NbMoSi (space group Pnma, No. 62), (001) facet, 16.1-Å-thick slab
functional: DFT-r2SCAN
surface formation energy: 2.5 J/m2

CuZn3Ga (space group Cmcm), (010) surface, 11.5 Å film
functional: DFT-PBEsol
surface formation energy: 1.1 J/m2

WMo2Co2 (space group I4mm, No. 107), (110) facet, 4.4-Å-thick slab
functional: HSE12
remark: doubtful: it includes the strain energy of another functional's geometry
surface formation energy: 2.9 J/m2

VRuAg2 (space group P4/nmm, No. 129), (100) facet, 8.8-Å-thick slab
functional: r2SCAN+SOC
remark: doubtful: it includes the strain energy of another functional's geometry
surface formation energy: 1.8 J/m2

Ag4Zn2Ga5 (space group C2/m, No. 12), (100) facet, 9.5-Å-thick slab
functional: DFT-r2SCAN
surface formation energy: 0.5 J/m2

Hf2AgCu (space group P4mm, No. 99), (110) facet, 9.4-Å-thick slab
functional: MACE-MPA-0 (machine-learned potential)
surface formation energy: 1.6 J/m2

Ag2S3 (space group Fdd2, No. 43), (100) facet, 9.0-Å-thick slab
functional: DFT (LDA)
remark: doubtful: it includes the strain energy of another functional's geometry
surface formation energy: 0.4 J/m2

PdCu8 (space group I4/mmm, No. 139), (100) facet, 7.6-Å-thick slab
functional: DFT-HSE06
remark: doubtful: it includes the strain energy of another functional's geometry
surface formation energy: 1.5 J/m2

Ti2RhN (space group R-3m, No. 166), (11-20) facet, 8.7-Å-thick slab
functional: HISS
remark: doubtful: it includes the strain energy of another functional's geometry
surface formation energy: 2.4 J/m2

CsTiSeS2 (space group P-1, No. 2), (100) facet, 5.4-Å-thick slab
functional: AM05
remark: doubtful: it includes the strain energy of another functional's geometry
surface formation energy: 0.2 J/m2

Ta5Au (space group Cmmm, No. 65), (100) facet, 6.9-Å-thick slab
functional: PET-MAD-S 1.6 (machine-learned potential)
surface formation energy: 2.8 J/m2

TaV2Ru (space group F-43m, No. 216), (110) facet, 4.3-Å-thick slab
functional: DFT (LDA)
remark: doubtful: it includes the strain energy of another functional's geometry
surface formation energy: 3.1 J/m2

Ba2ThAg2Se5 (space group C2/m), (100) surface, 6.3 Å film
functional: PET-MAD-S 1.6 (machine-learned potential)
surface formation energy: 0.6 J/m2

Mg2ScPd2 (space group P-3m1, No. 164), (11-20) facet, 9.0-Å-thick slab
functional: DFT-r2SCAN
surface formation energy: 1.1 J/m2

IrCo (space group I41/amd, No. 141), (001) facet, 9.3-Å-thick slab
functional: DFT-PBEsol
remark: doubtful
surface formation energy: 3.4 J/m2

Nb5V (space group C2/m, No. 12), (110) facet, 6.1-Å-thick slab
functional: PET-OMAD-S (machine-learned potential)
surface formation energy: 2.5 J/m2